Simulation summary

[r2SCAN+rVV10] hydroxylated α-cristobalite SiO2(101) with 4.9 single silanols per nm², reaction O-Hf(NEtMe)3* + AcOH → O-Hf(NEtMe)2(OAc)* + HNEtMe (co-reactant's ligand exchange; following O-H* + Hf(NEtMe)4 → O-Hf(NEtMe)3* + HNEtMe; the grafted Hf is bonded to one O and one OH of the surface), 1.63 nm² cell (remark: not checked against measurements; includes a rearrangement after desorption; other bonds change too): desorption energy of the gaseous product = -0.25 eV